crystal	space group	system	theory	remark	result	lab value
Pd₃Ni	#139	-	r2SCAN + SOC	-	magnetocrystalline anisotropy energy per unit volume 0.46 MJ/m³; magnetocrystalline anisotropy energy 0.16 meV per magnetic atom; magnetic anisotropy field HK 2.8 T; hardness parameter κ 1.88; theoretical maximum energy product 32 kJ/m³	-
rock-salt CrN	#225	-	DFT-r2SCAN	-	1D u_rms(Cr) at 0 K 0.035 Å; 1D u_rms(N) at 0 K 0.049 Å	-
Bi₂Se₃O₁₀(110) (C2/c) grown on SnSb₂Te₄(0001) (R3̄m)	-	-	r2SCAN+rVV10 with HSE06 band edges	this method missed its lab check	CBO (film relative to the substrate) 1.45 eV	-
InPt₂Ti₂Sb	#122	hole-type charge carriers	HSE06 + SOC	-	maximum power factor divided by relaxation time at 300 K 13 ×10¹⁰ W/(m K² s); maximum power factor divided by relaxation time at 600 K 27 ×10¹⁰ W/(m K² s); maximum power factor divided by relaxation time at 900 K 32 ×10¹⁰ W/(m K² s)	-
film of molybdenum dioxide (010) (P2₁/c) on silica(101) (I4̄2d)	-	-	r2SCAN+rVV10	this method failed a lab check: work of separation	ideal work of separation (W_sep) 1.87 J/m^2	-
SrGaTaO5	C2/c	Fe on Ta's site	r2SCAN with HSE06 band edges	-	Ec − ε(2-/3-) 0.29 eV	-
Ga₂Cu₄MnMg	#123	-	r2SCAN + SOC	-	magnetocrystalline anisotropy energy per unit volume -0.018 MJ/m³; magnetocrystalline anisotropy energy -0.012 meV per magnetic atom	-
Ir₃Sc₂Si	#194	193Ir Mössbauer effect	DFT-r2SCAN	-	electric quadrupole splitting at the iridium nucleus -4.45 mm/s; electric field gradient Vzz at Ir -26.3 ×10²¹ V/m²; EFG asymmetry parameter η at the Ir site 0.79	-
ZnPdY₃	#69	-	DFT-r2SCAN	-	magnitude of e²qQ/h at the Zn site 0.467 MHz; highest Zn NQR frequency 0.124 MHz	-
PuAuRbS₃	#63	-	r2SCAN+rVV10	-	electric field gradient Vzz at Au -22.3 ×10²¹ V/m²; EFG asymmetry parameter η at the Au site 0.27	-
corundum-type V₂O₃	-	-	DFT (LDA)	-	V spin magnetic moment ms 0.00 μ_B	ordered moment = 1.2 μB (for V)
NiIr	P4/mmm	-	DFT-r2SCAN	-	electric field gradient Vzz at Ir 7.06 ×10²¹ V/m²; EFG asymmetry parameter η at the Ir site 0.00	-
IrNiTe₄	#10	193Ir Mössbauer effect	r2SCAN+rVV10	-	electric quadrupole splitting at the iridium nucleus 1.48 mm/s; electric field gradient Vzz at Ir 9.08 ×10²¹ V/m²; EFG asymmetry parameter η at the Ir site 0.60	-
MnVP₂O₈F₂	#2	-	r2SCAN+U	-	u_rms(P) along a at 298 K 0.071 Å; u_rms(P) along b at 298 K 0.066 Å; u_rms,∥c(P, 298 K) 0.069 Å; u_rms(O) along a at 298 K 0.090 Å; u_rms(O) along b at 298 K 0.090 Å; u_rms,∥c(O, 298 K) 0.095 Å	-
NiIrCu2	P4mm	193Ir Mössbauer spectrum	DFT-r2SCAN	-	electric quadrupole splitting at the iridium nucleus 0.35 mm/s; electric field gradient Vzz at Ir 2.29 ×10²¹ V/m²; EFG asymmetry parameter η at the Ir site 0.00	-
tetragonal BaTiO3	P4mm	Co on Ti's site, in the growth that favours it most	r2SCAN with HSE06 band edges	By its imaginary polar vibration the perfect crystal would distort at 0 K, and these numbers are for the undistorted form	E_f(q = 0, EF = E_VBM) 1.18 eV; E_f(q = -1, EF = E_VBM) 2.20 eV; E_f(q = -2, EF = E_VBM) 3.86 eV; E_f(q = -3, EF = E_VBM) 6.92 eV	-
RhBa₄SbO₈	#65	La incorporated on the Ba sublattice, 4i site, fractional coordinates 0, 0.35, 0, growth regime where this defect forms most readily	r2SCAN with HSE06 band edges	further charges may be stable	E_f(q = +1, EF = E_VBM) -0.10 eV	-
Ce3NiPt2Pb2Sn	Amm2	-	DFT-r2SCAN	-	EFG asymmetry parameter η at the Sn site 0.75	-
Sc4Co2NiGa	R-3m	-	r2SCAN + SOC	-	magnetocrystalline anisotropy energy per unit volume 0.029 MJ/m³; magnetocrystalline anisotropy energy 0.0080 meV per magnetic atom	-
FeV2O4	Fd-3m	-	r2SCANh	-	calculated minimum vertical gap between the valence and conduction bands 1.25 eV	-
V₄FeO₁₂	#1	-	r2SCAN+U	-	total magnetic moment per atom 0.35 μB per atom	-
Sc3Ir	Immm	193Ir Mössbauer spectrum	DFT-r2SCAN	-	electric quadrupole splitting at the iridium nucleus -4.43 mm/s; electric field gradient Vzz at Ir -28.7 ×10²¹ V/m²; EFG asymmetry parameter η at the Ir site 0.02	-
MnPt5Ga	P4/mmm	-	r2SCAN + SOC	-	magnetocrystalline anisotropy energy per unit volume -5.76 MJ/m³; magnetocrystalline anisotropy energy -4.0 meV per magnetic atom	-
ZnRhCoV	#99	-	r2SCAN + SOC	-	magnetocrystalline anisotropy energy per unit volume 0.27 MJ/m³; magnetocrystalline anisotropy energy 0.087 meV per magnetic atom	-
Ti₄Mg₂O₉	#165	-	r2SCAN+U shifted to the HSE06 gap	-	absorption coefficient at 589 nm from direct transitions 26 per μm	-
Ir₃MnY₂Si₄	#115	-	r2SCAN + SOC	-	local orbital moment on Y for spin quantisation along the c axis -0.002 μ_B; local orbital moment on Mn for spin quantisation along the c axis 0.041 μ_B	-
Pm-3m NbO(100) on C2/m BiS2(10-1)	-	-	r2SCAN+rVV10	-	potential step due to the interface dipole -1.97 eV	-
PuCeAs₂	#123	-	r2SCAN+rVV10	-	Bader volume averaged over Ce sites 21.3 Å^3; Bader volume averaged over Pu sites 22.5 Å^3; Bader volume averaged over As sites 31.9 Å^3	-
Sr2Ru3O8	C2/m	-	DFT-r2SCAN	-	TN 49 K; mean-field ordering temperature 348 K; Curie–Weiss temperature -149 K; magnon bandwidth 81 meV	-
V₂O₅	#2	-	DFT-r2SCAN	-	polaron-renormalized electron effective mass 9.9 mₑ	-
Hg₂Li₂TeO₆	#12	-	DFT-r2SCAN	-	electric field gradient Vzz at Hg -62.3 ×10²¹ V/m²; EFG asymmetry parameter η at the Hg site 0.20	-
film of germanium(100) (Fd3̄m) on Si₃Ge(110) (P4̄m2) [diamond structure (100)], lattice match 2	-	-	r2SCAN+rVV10	-	interface dipole barrier -0.01 eV	-